{"compound": "Ta2ZnO6", "space_group": "Imm2", "method": "DFT (PBEsol)", "lowest ω_opt(Γ) (< 0 if imaginary) [cm^-1]": 88.36, "orientationally averaged electronic relative permittivity ε_r,∞": 5.665, "orientationally averaged refractive index in the long-wavelength limit": 2.380}